At the HISS level, a H–F defect pair (Hᵢ–F_{O}) in sapphire (Al₂O₃) (spin magnetic moments of 1 and 0 μB in charge states -1 and -2, respectively, metastable in charge state -1) (remark: one charge is never the lowest (negative U); it has rearranged away from the named sites; this method missed its lab check) shows a transition level above valence band (-1/-2) of 7.88 eV and a transition level below conduction band (-1/-2) of 1.57 eV.
According to PBEsol, HfO₂ (polar orthorhombic Pca2₁) doped with Tb on 6.25% of the cation sublattice and charge-balanced by vacancies on 1.56% of O sites (fully relaxed (zero stress), one Hf₃₀Tb₂O₆₃ SQS realization, single ferroelectric domain, Voigt axes 1 ∥ long lattice vector and 3 ∥ P counted from fluorite) (remark: not checked against measurements) has an elastic constant C11 of 369 GPa, an elastic constant C22 of 378 GPa, an elastic constant C33 of 373 GPa, an elastic constant C23 of 127 GPa, an elastic constant C13 of 117 GPa and an elastic constant C12 of 148 GPa.
At the PBEsol ΔSCF on r²SCAN+rVV10 geometries level, an O atom (bonded to 3 Ta of the surface) of reacted HCOOH (split into CH2O (on Ta) and O (on Ta)) on bare θ-TaN(0001), ending in Ta (coverage 1.12 per nm²) (remark: not checked against measurements; the surface is metastable, as it has a lower form; other products may be lower) shows a core-level O 1s binding-energy shift (relative to O bonded to C in gaseous HCOOH, after adding the adsorbate-free surface's work function) of -3.09 eV.
At the r²SCAN+rVV10 level, the etch step (*Si)2(*SiCl)GeCl + HCl(g) → (*Si)(*SiCl)GeCl2 + *SiH (HCl breaking the Ge-Si back bond) on Si₀.₅Ge₀.₅(100)-(2×1):Cl (one Cl per dimer atom) (reacting Ge: initial d(Ge-Cl) = 2.16 Å, d(Ge-Si) = 2.40, 2.41, 2.46 Å, 2.41 Å bond broken, 1.22 nm² supercell) (remark: its k-points omit Γ, so the gap may be too wide; one random arrangement of the alloy) shows a highest occupied level of the slab (before the step, relative to vacuum) of -6.30 eV and a lowest unoccupied level of the slab (before the step, relative to vacuum) of -4.82 eV.
According to r²SCAN molecular dynamics, a recoiling O atom in InGaZnO4 (layered, Ga/Zn-ordered structure, axes b < a < c, bonded to 1 Ga and 3 In, 182-atom cell at 0 K, kicked about 3° off [-100], 28° from pointing at a bonded neighbour, on a line that passes 1.1 Å from the In atom 2.0 Å ahead) has a greatest kinetic energy of any other atom (after a recoil of 11.9 eV) of 1.9 eV, a greatest kinetic energy of any other atom (after a recoil of 14.3 eV) of 2.3 eV, a greatest kinetic energy of any other atom (after a recoil of 17.2 eV) of 2.7 eV and a greatest kinetic energy of any other atom (after a recoil of 24.8 eV) of 7.8 eV.
According to RPA@PBEsol//r²SCAN+rVV10, the reaction HCl(g) → HCl(surface, split or whole) on α-quartz SiO2(10-10) with 7.6 vicinal silanols per nm², after adsorbing 4.6 HCl per nm² (1.31 nm² cell) (remark: not checked against measurements) has a mean reaction energy (from zero up to this coverage) of -0.28 eV.
According to r²SCAN ΔSCF on r²SCAN+rVV10 geometries, a Ti atom (bonded to 4 O, and to Co of the surface) of intact adsorbed Ti(OMe)4 on bare CoSi₂(111) slab whose topmost trilayer is Si–Co–Si (surface coverage 0.91 nm⁻²) (remark: its lab check passed, but had no case like this; its calibration, in a metal, may not carry over; less sure for a transition metal in a compound) has a core-level Ti 2p3/2 binding energy (from the Fermi level, calibrated to one measured line) of 455.87 eV.
According to r²SCAN ΔSCF on r²SCAN+rVV10 geometries, a C atom (bonded to 4 C) of intact adsorbed dicobalt hexacarbonyl tert-butylacetylene on pristine (001) facet of C54-type TiSi₂ (surface coverage 0.64 nm⁻²) (remark: not checked against measurements; the thin slab distorts; the surface is metastable, as it has a lower form; partly dissociated, with a bond stretched by over 18%) has an initial-state part of the C 1s shift (relative to C bonded to 4 C in gaseous CCTBA, after adding the adsorbate-free surface's work function) of -0.77 eV.